Calculated properties

| Crystal | Space group | Case | Method | Remark | Result |
|---|---|---|---|---|---|
| PdPbF6 | R-3 | -1% biaxial strain in the (0001) plane | PET-MAD-S 1.6+D3(BJ) (machine-learned potential) | - | atomic volume 14.8 Å3/atom |
| Cs4BeBi2 | R-3m | - | HSE | - | calculated band gap 1.16 eV |
| hexagonal TaB2 | - | +1.2% biaxial strain in the (10-10) plane | PET-MAD-S 1.6 (machine-learned potential) | - | lowest optical-branch frequency at the BZ center (negative for an imaginary mode) 399.4 cm^-1 |
| Ni7PdSi4 | I-42m | - | PET-OMat-S (machine-learned potential) | - | formation enthalpy -0.41 eV per atom |
| MgCu2ZrTe4 | I-42m | - | r²SCAN | without LO-TO splitting | top zone-centre optical mode 248 cm^-1 |
| Fe2Co | C2/m | - | HSE | - | electronic DOS in a window of about ±0.4 eV centered on the Fermi energy 0.267 states/eV per atom; spin polarization near the Fermi level -12.91 %; largest local magnetic moment (spin contribution) 3.201 μB |
| RbOsF6 | R-3 | - | SevenNet-0 (machine-learned potential) | - | G_Hill 4.62 GPa; VRH-averaged elastic modulus E 12.41 GPa; C11 25.74 GPa; C12 9.98 GPa; C13 6.53 GPa; C33 22.32 GPa |
| Hf3SiC | Pm-3m | - | r²SCAN | - | formation enthalpy -0.42 eV per atom |
| ordered AlAs0.8Sb0.2 | R3m | on the lattice of Ga5As4Sb | GGA-PBEsol | without LO-TO splitting | top zone-centre optical mode 383 cm^-1 |
| CuAgMnSiTe4 | I-4 | on the lattice of CuAgHgSiTe4 | LDA | - | largest local magnetic moment (spin contribution) 4.072 μB |
| InGa4N2As3 | R3m | - | SevenNet-0 (machine-learned potential) | - | lowest optical-branch frequency at the BZ center (negative for an imaginary mode) 33.04 cm^-1 |
| delafossite LaCuO2 | R-3m | - | GGA-PBEsol | - | lowest optical-branch frequency at the BZ center (negative for an imaginary mode) 112.8 cm^-1; mean κ_lat (T = 300 K) 13.94 W m⁻¹ K⁻¹; basal-plane (⊥ c) lattice thermal conductivity at T = 300 K 12.32 W m⁻¹ K⁻¹; κ_ph ∥ c at 300 K 17.18 W m⁻¹ K⁻¹; κ_l,avg (300 K, no isotope scattering) 14.00 W m⁻¹ K⁻¹ |
| RbCu3OSe | P3m1 | - | GGA-PBEsol | - | Debye temperature from elastic constants 154.7 K |
| YScGe2O7 | C2 | -2.4% biaxial strain in the (001) plane, other dimensions held | r²SCAN | - | lowest optical-branch frequency at the BZ center (negative for an imaginary mode) 52.88 cm^-1 |
| YCu2Ge2 | I4/mmm | - | GGA-PBEsol | - | electron-phonon resistivity at 300 K 12.8 μΩ-cm |
| Li2TeIBr5 | Cm | +1% uniaxial strain along [100] | rVV10 | without LO-TO splitting | top zone-centre optical mode 262 cm^-1 |